Calculated properties

When monoclinic Ca2Mn3ReO16 (space group #8) is calculated with DFT (PBEsol) (remark: doubtful: it includes the strain energy of another functional's geometry), the energy relative to the composition-weighted average of CaMn2O8 and CaRe2O8 in their P-3m1 forms is 0.626 meV atom⁻¹. When monoclinic Ca2MnRe3O16 (space group #8) is calculated with HSE06+D3(BJ) (remark: doubtful: it includes the strain energy of another functional's geometry), the energy relative to the composition-weighted average of CaMn2O8 and CaRe2O8 in their P-3m1 forms is 0.900 meV atom⁻¹.